Simulation summary

Compound & Space group & System & Method & Remark & Result \\
\hline
SiF$_2$N(CH$_3$)$_2$* → N(CH$_3$)$_2$* + SiF$_2$* over the Si-terminated (011) facet of IrSi (b < a < c) & - & - & rev-vdW-DF2 & this method missed its lab check & activation barrier relative to the adsorbed reactant 0.54 eV \\
gas-phase dissociation ZnMe(CH2Ph) → Zn(CH2Ph) + CH3 & - & - & PBE0-D3(BJ)//ωB97X-D3(BJ) & not checked against measurements & bond dissociation energy at 0 K 2.93 eV \\
pair of neutral Tc and Pb atoms in vacuum & - & lowest electronic state obtained, classical binary collision, repulsive part of the potential only, energy in the centre-of-mass frame & scalar-relativistic MP2 & not checked against measurements; less sure, as one determinant describes the pair poorly & diffusion cross section at 100 eV 5.68 Å²; diffusion cross section at 300 eV 3.67 Å²; diffusion cross section at 1000 eV 2.11 Å²; diffusion cross section at 3000 eV 1.18 Å² \\
methylated amorphous SiO2 (a model of SiOCH), with 2.8 Si-CH3 and 1.4 OH per nm² & - & reaction O-H* + MoO2Cl2 → O-MoO2Cl* + HCl at a full inhibitor layer of acetic acid (bound by AcOH + OH* → C2H3O2* + H2O; 0.7 per nm²), 1.45 nm² cell & optB88-vdW//r2SCAN+rVV10 & not checked against measurements; one patch of a glass that a learned potential made; the slab may have a lower form & ΔE‡ relative to the separated reactants 0.52 eV; ΔE‡ (from the adsorbed state) 1.14 eV; reaction energy to the adsorbed products, relative to the separated reactants -0.08 eV; reaction energy from the separated reactants to the separated products 0.23 eV \\
the asymmetric 68° grain boundary (-2 1 1 3)/(-2 1 1 -8) in hcp Ru & - & - & LAK + Landauer transport & the same calculation in r2SCAN missed its lab check & AR 0.684 fΩ m²; mean reflection coefficient for electrons arriving from the (-2 1 1 3) grain 54.6 %; mean reflection coefficient for electrons arriving from the (-2 1 1 -8) grain 54.2 %; G/A (Landauer) 0.7958 ×10¹⁵ S/m² \\
[TaF$_4$(OH)(H$_2$O)](aq) & - & S = 0 state in an octahedral environment & ωB97M-V/SMD//B3LYP-D4 with no outer waters & - & IAO-derived charge on the tantalum atom 2.17 e; IAO atomic charge averaged over the F ligands -0.54 e; hydroxo ligand charge q(OH) from IAO population analysis -0.23 e; IAO-derived charge of the aquo ligand 0.21 e; most positive IAO partial charge among the hydrogen atoms 0.454 e \\
cyclo[CH2CH2CH2CHCH] adsorbed on Ni/Si-terminated NiSi(010) (axes b < a < c) & - & - & optB88-vdW//rev-vdW-DF2 & the same calculation in rev-vdW-DF2 missed its lab check & adsorption energy ΔE$_{ads}$ (exothermic negative) -1.93 eV; energy of formation from CH$_4$(g) and H$_2$(g) 2.87 eV \\
VBr3 & R-3 & - & RPBE//rev-vdW-DF2 & open d shells are described poorly without a U; on a k-mesh that can miss the band edges & computed band-gap energy 0.00 eV \\
gas-phase reaction Sn(NMe2)3(OH) → Sn(NMe2)2(OH) + NMe2 & - & - & a collision-limit estimate on PBE0-D3(BJ) & not checked against measurements & maximum possible log10 k∞ at 200 °C, k∞ in s⁻¹ -3.2; maximum possible log10 k∞ at 300 °C, k∞ in s⁻¹ 0.9; maximum possible log10 k∞ at 400 °C, k∞ in s⁻¹ 3.7 \\
Pt(111) + 3.7 Cl/nm² (adsorbed on the bare surface) & - & reaction HCl(g) → Cl(surface) + 1/2 H2(g), 0.80 nm² surface cell & rev-vdW-DF2//r2SCAN+rVV10 & r2SCAN+rVV10 missed its lab check; r2SCAN+rVV10's magnetism here may be an artefact & mean energy change of the reaction on going from zero to this coverage -0.54 eV \\
amorphous InGaZnO$_4$ & - & In atom (neighbours O at 2.01, 2.11, 2.20, 2.22 and 2.30 Å; nearest metal Ga at 3.13 Å; 4.67 Å from the defect) at an O vacancy (charge +1; the missing O was bonded to 1 In, 1 Ga and 1 Zn; nearest metals Ga at 1.9 Å, Zn at 2.3 Å, In at 2.5 Å, Zn at 3.2 Å and In at 3.4 Å) & r2SCAN & a learned potential made the glass; it may ionize in a larger cell; this form is never the stable one in HSE06 & atomic s spin population ρ$_s$ in the PAW sphere 0.006 electrons; p-orbital spin population in the atom's PAW sphere 0.003 electrons; d contribution to the atomic spin moment inside the PAW sphere 0.001 electrons \\
zinc-blende Si$_{0.5}$Ge$_{0.5}$ & F-43m, no. 216 & $\mathrm{Ta_{Si}}$, chemically ordered alloy, total spin moment of 0 μ_B in the +1 charge state and 1 μ_B in the 0 charge state, with the +1 state in a metastable geometry & HSE06 & such barriers missed their lab check, and real ones can be far lower & classical barrier for hole capture at charge state 0 (configuration-coordinate diagram) 0.03 eV; non-radiative hole-capture barrier by Marcus theory, starting from charge state 0 0.03 eV \\
La-doped ZnO (P63mc, 2.78% of Zn sites substituted, 1.2×10²¹ cm⁻³) & - & periodically doped with neutral impurities, r2SCAN cell parameters from before doping, excluding SOC & r2SCAN & not checked against measurements & no. of mobile electrons per dopant atom 1 \\
Ruddlesden-Popper Sr4Ti3O10 & - & (001) film at 0% biaxial strain, space group Cmce, the ideal Ruddlesden-Popper cell's axes a ≤ b & LDA & not checked against measurements & lattice parameter a 3.849 Å; b lattice parameter 3.849 Å; cell length c 27.772 Å; V/Z 205.72 Å3; average bond angle at the anions bridging octahedra 175.8 ° \\
the gas-phase ion-pair formation e⁻ + InEt3 → InEt2⁺ + C2H5⁻ + e⁻ & - & - & B2GP-PLYP-D3(BJ)//ωB97X-D3(BJ) & not checked against measurements & thermochemical threshold E$_{th}$(0 K) 8.35 eV \\
4H-SiC (P63mc) doped with tin to 3.0×10²¹ cm⁻³ (6.25% of the carbon sites) & - & periodic neutral impurity centers of 3m symmetry, hexagonal site with a first shell of 4 Si, pristine r2SCAN lattice vectors, non-SOC calculation & LAK on r2SCAN geometries & not checked against measurements; another form is close in energy, and other methods may prefer it; the doped cell is a semimetal & computed mean energy of the fourth-lowest impurity band in the gap (above the valence band edge) 2.67 eV; computed bottom of the fourth-lowest impurity band in the gap (above the valence band edge) 2.49 eV; computed top of the fourth-lowest impurity band in the gap (above the valence band edge) 3.20 eV; filling of the fourth-lowest impurity band in the gap 18 %; share on Sn of the fourth-lowest impurity band in the gap 35 %; share on Sn's neighbors of the fourth-lowest impurity band in the gap 24 % \\
gaseous RuCl(CO)4 & - & name: tetracarbonylchlororuthenium & ωB97X-D3(BJ) & - & min. Hirshfeld spin on one CO ligand 0.06; highest Hirshfeld spin population among the CO ligands 0.09 \\
gallium phosphide & - & $\mathrm{S_{P}}$, q = +1, n$_{def}$ = 1 × 10²⁰ cm⁻³, no scattering by free carriers & r2SCAN + T-matrix and Boltzmann transport & this method missed its lab check on dopants that give free carriers & lattice thermal conductivity κ$_L$ at 300 K in the mass-only approximation for defect scattering 104 W/m-K \\
gas-phase reaction Nb(OEt)5 + H2 → NbH(OEt)4 + EtOH & - & - & transition-state theory on ωB97M(2)//PBE0-D3(BJ) & not checked against measurements; the saddle lies below the separated products & lg(k′/s⁻¹) at 200 °C and 100 Pa coreactant partial pressure, pseudo-first-order -9.0; lg(k′/s⁻¹) at 300 °C and 100 Pa coreactant partial pressure, pseudo-first-order -6.8; lg(k′/s⁻¹) at 400 °C and 100 Pa coreactant partial pressure, pseudo-first-order -5.3 \\
amorphous mixed oxide of indium, gallium and zinc in the atomic proportions 1:2:1 & - & Ga atom (bonded to 4 O at 1.81 to 1.93 Å), no defects, quench #1 & HSE06 on r2SCAN geometries & such values missed their lab check; a learned potential made the glass & ⁷¹Ga quadrupolar coupling constant C_Q 17.5 MHz \\
gaseous NbCl5(NH3) & - & - & PBE0-D3(BJ) & - & permanent dipole moment 4.00 D; highest occupied molecular orbital eigenvalue, ε$_{HOMO}$ -8.49 eV; computed HOMO–LUMO gap 4.61 eV; zero-point correction 120.3 kJ/mol; standard entropy S° at 298 K 471 J/(mol K); strongest infrared absorption peak, harmonic wavenumber 379 cm^-1 \\
HfO$_2$ (Pbcn, SG 60) with aluminum at 18.8% of cation sites, charge neutrality being kept by oxygen vacancies at 4.69% of oxygen sites & - & fully relaxed, single Hf$_{26}$Al$_6$O$_{61}$ SQS & HSE06 on r2SCAN+rVV10 geometries & not checked against measurements; the polar phase is strongly distorted & total energy difference with respect to the polar Pca2_1 polymorph -48.9 meV per formula unit \\
the reaction SiCl2F* → SiClF* + Cl* on Co/Si-terminated CoSi(100) & - & - & rev-vdW-DF2 & - & length of the breaking Si-Cl bond in the transition state 2.68 Å; TS imaginary mode frequency with a frozen slab (absolute value) 82 cm^-1; net Bader charge of the adsorbate at the transition state -0.38 e; E$_{ZPE}$(TS) − E$_{ZPE}$(IS) -0.01 eV \\
subsurface interstitial O under the Ni-terminated δ-Ni2Si(100) surface & - & axes b < a < c, the most weakly bound atom of an adsorbed layer of 9.6 O atoms/nm² (5 per cell), with the others left on the surface, most stable site 2.15 to 4.3 Å deep & rev-vdW-DF2 & - & vertical position of O above the clean surface's outermost atoms -4.59 Å; shortest O–Si distance 1.77 Å; shortest O–Ni distance 2.06 Å; shortest distance from this oxygen atom to another oxygen atom of the layer 5.51 Å; O Bader charge -1.53 e \\